compound & case & theory & remark & ε_vert(0→-1) − E_VBM(a-InGa₃Zn₂O₈) [eV] & E_relax after vertical transition (0 → -1) [eV] & configuration-coordinate difference ΔQ between the 0 and -1 charge states [amu^½ Å] \\
\hline
In on Hf's site near the interface of amorphous HfO2 on amorphous InGa3Zn2O8 & 2.2 Å into the amorphous HfO2 from interface 2, at a site bonded to 6 O & DFT-HSE06 & one site in one model; a metastable level; the glass itself may hold the carrier; this method missed its lab check & 2.53 & 1.58 & 5.7 \\